Calculated properties

Q: What does r2SCAN+rVV10 give for Cd incorporated on the Al sublattice in Sc$_2$InAlO$_6$ (space group R3, rhombohedral) (1/4 substitution)?
A: The theoretical maximum bandgap in the neighbourhood of the Fermi energy is 3.764 eV and the theoretical occupied-unoccupied gap is 0.000 eV.